DFT results

bare (110)-oriented molybdenum surface, surface Mo atom (bonded to 10 Mo, and to O of the adsorbate; 0.1 Å above the adsorbate-free surface's top heavy atom; one of 2 alike) beside the adsorbed product of the step MoO2Cl* → MoO2* + Cl* (earlier: MoO2Cl2 dissociates at its bond to Cl), surface coverage 0.89 nm⁻² by r2SCAN on r2SCAN+rVV10 geometries (remark: the product may have lower forms) => Bader charge of Mo (ground state) 0.24 e, Bader charge of Mo (with the core hole, counting its charge) -0.18 e, range of the initial-state Mo 3d5/2 shifts over the like atoms (highest less lowest) 0.07 eV